DFT results

Q: What does r2SCAN meta-GGA give for O vacancy decorated with 2 F atoms near the amorphous Al2O3/amorphous InGaZn4O7 interface (1.9 Å into the amorphous Al2O3 from interface 1) (remark: one site in one model; shallow levels aren't counted)?
A: The stable charge state q for any EF in the a-InGaZn4O7 gap is 0.00 e.

Task: estimate the r2SCAN meta-GGA result for V_O + H near the interface of a-HfO2 on a-InGaZn4O7 (2.7 Å into the amorphous InGaZn4O7 from interface 1) (remark: one site in one model; shallow levels aren't counted; the passivant doesn't stay bonded at the defect; includes a wider rearrangement of the stack).
Answer: stable charge state q for any EF in the a-InGaZn4O7 gap 3 e